First-principles data

When the reaction MoF6* → MoF5* + F* on Si-terminated tetragonal MoSi2(112) precovered with 14.5 F per nm² (1.24 nm² cell) is calculated with RPBE//rev-vdW-DF2 (remark: the surface itself rearranges; the layer rearranges into a lower form than its reference; it may split as it lands; the layer has a lower arrangement that the search missed; counts from the reactant's rearranged layer; the top may be too high, as its layer is in a higher form than the reactant's; may include a further rebuilding of the surface; no saddle was found on the path; the reactant is unbound in this method, so this means little), the energy of the proposed path's top above the adsorbed reactant is 0.33 eV.
When the reaction Rh(MeCp)(chd)* → Rh(chd)* + (MeCp)* on Rh(211) precovered with 1.7 (MeCp) per nm² (1.78 nm² cell, chd: 1,3-cyclohexadiene) is calculated with r²SCAN+rVV10//rev-vdW-DF2 (remark: the same calculation in rev-vdW-DF2 missed its lab check on clean surfaces' barriers; an adsorbed state may be short-lived; the layer has a lower arrangement that the search missed; the barrier may be far too high, as the top wasn't joined to the reactant; no saddle, as the path falls straight to the products; the slab's lower magnetic state isn't used), the energy of the proposed path's top above the adsorbed reactant is 0.28 eV.
When the reaction Ni(PF3)2* → Ni(PF3)* + PF3* on Ni-terminated δ-Ni2Si(100) (axes b < a < c) is calculated with optB88-vdW//rev-vdW-DF2 (remark: the same calculation in rev-vdW-DF2 missed its lab check; no saddle, as the path falls straight to the products; the top lies below the separated reactants or products), the energy of the proposed path's top above the adsorbed reactant is -0.09 eV.
When MoO2Cl2(ads) → MoO2Cl(ads) + Cl(ads) on Mo(321) at a CH3 precoverage of 7.2 nm⁻² (1.11 nm² cell) is calculated with optB88-vdW//rev-vdW-DF2 (remark: the same calculation in rev-vdW-DF2 missed its lab check on clean surfaces' barriers; the layer rearranges into a higher form than its reference, and a lower one may exist; the barrier may be too high, as the path starts above the reactants' lowest state; the search may have missed a lower arrangement of the layer; no saddle was found on the path), the energy of the proposed path's top above the adsorbed reactant is 0.56 eV.